adsorbate-free wurtzite-structure ZnO(10-10), ordered monolayer of the carboxylic acid C12H24O2 (R-COOH → RCOO* + H*, R = undecyl, H* on a surface anion), 3.98 molecules per nm², 2 per cell / optB88-vdW on rev-vdW-DF2 geometries (remark: this kind of calculation missed its lab check; such changes were mostly too negative) / change in work function on coating (the step in the vacuum level, with no band bending) -0.67 eV
bare (111) surface of cubic bixbyite In2O3, surface In atom (bonded to 5 O, and to O of the adsorbate; 0.8 Å below the adsorbate-free surface's top heavy atom; one of 2 alike) beside intact adsorbed HCOOH, coverage 0.56 per nm² / PBEsol ΔSCF on r²SCAN+rVV10 geometries (remark: at best metastable, as a reacted form is lower; a bond of the surface opens) / core-level In 3d5/2 binding-energy shift (relative to the substrate's own line) -0.22 eV